First-principles data

compound & symmetry & case & theory & remark & result \\
\hline
luzonite Ga3AlAs4 & P-43m & Sr on Al's site, an ordered alloy & DD-RSH-CAM & a lower state may be missing; this method missed its lab check & lowest value of q among the stable charge states -1 e \\
zinc-blende GaP & - & pair made of H at an interstitial site and Ga-site Zn, charge -1, spin 1/2, about Cs symmetry, nucleus: P with 4 Ga at 2.36 to 2.38 Å, 2.38 Å from the atom with the most spin & DD-PBE0 on HSE06 geometries & this charge is never the stable one & ∫(ρ↑ − ρ↓) dV over the atom's Voronoi cell 0.055 electrons \\